HISS run on Cd₅S₃Te₂(112̄0) in No. 160, film thickness 8.6 Å finished: E_vac − E_CBM = 3.8 eV
HSEsol run on AgBS₂(001) in No. 15, film thickness 11.6 Å finished: E_vac − E_CBM = 3.8 eV
r²SCAN run on sodium aluminum hydride (NaAlH₄) in No. 88, (101) slab, film thickness 13.5 Å finished: E_vac − E_CBM = 0.7 eV
HSE06 run on Ga₄P₃Sb(100) in No. 121, film thickness 8.4 Å (remark: doubtful: the cells may differ in a second way, such as a distortion that only some of them made, so their differences needn't come from the stated change) finished: E_vac − E_CBM = 4.7 eV